Simulation summary

formula & space group & theory & remark & net magnetic moment μ [μB per atom] \\
\hline
monoclinic Ge3RbSn2 & C2/m & r2SCAN & - & 0.00 \\
monoclinic AsCd2I2PZn2 & Pc & r2SCANh & - & 0.00 \\
NaSrBi6 & Fm-3m & r2SCAN+rVV10 & - & 0.00 \\
rhombohedral Eu2Pd6Si & R-3m & r2SCAN & the magnetic order is undecided & 1.51 \\
hexagonal IMgY4 & P-6m2 & r2SCAN & - & 0.11 \\
rhombohedral PdSe3Sr4 & R-3m & r2SCAN+rVV10 & - & 0.00 \\
cubic O7Th4 & Fd-3m & r2SCAN+rVV10 & - & 0.00 \\
Ga2AlAs3 & Pmn21 & r2SCAN+rVV10 & - & 0.00 \\
tetragonal CoCuO2 & P42/mmc & r2SCAN+U & - & 0.00 \\
orthorhombic Ge2Pd & Cmce & r2SCAN & - & 0.00 \\
orthorhombic N10Sc9Th & Cmmm & r2SCAN & - & 0.00 \\
tetragonal AgCuGeO4Zn & I-4 & r2SCAN+rVV10 & - & 0.00 \\
cubic RuZn6 & Fm-3m & r2SCAN & - & 0.00 \\
V5S6 & P-31c & r2SCAN & the magnetic order is undecided & 0.18 \\
tetragonal BaCaF2H4Sr & I4mm & r2SCAN & - & 0.00 \\
rhombohedral In7O12Sc & R3 & r2SCAN & - & 0.00 \\
orthorhombic Cs2O3Zr & Cmce & r2SCAN+rVV10 & - & 0.00 \\
orthorhombic AgAsCaO4 & Pnma & HSE06 & - & 0.00 \\
tetragonal Ba2HgTe2 & P4/nmm & r2SCAN & - & 0.00 \\
Sr7Bi2S10 & C2 & r2SCAN+rVV10 & - & 0.00 \\
tetragonal ordered Mg0.25Zn0.75Se & I-42m & r2SCAN & - & 0.00 \\
trigonal Bi2NiO14Se2Te & P-31c & r2SCAN+rVV10 & - & 0.00 \\
Rb2TiSi3O9 & P63/m & HSE06 & - & 0.00 \\
LiCa2Ge3 & Fmmm & PBEsol & - & 0.00 \\
Mg8SbP3N12 & Cm & r2SCAN+rVV10 & - & 0.00 \\
hexagonal PTe2Ti2 & P63/mmc & r2SCAN+rVV10 & - & 0.00 \\
Al4GeC4 & Pnnm & r2SCAN & - & 0.00 \\
trigonal O2Pb & P-3m1 & r2SCAN+rVV10 & - & 0.00 \\
antifluorite SiSr2 & - & HSE06 & - & 0.00 \\
tetragonal AgF3SSr2 & P4/nmm & r2SCAN & - & 0.00 \\
triclinic Mo6Nb11O48Re & P1 & HSE06 & - & 0.00 \\
monoclinic Al6HfLa5NO23Sc3Y & C2 & HSE06 & - & 0.00 \\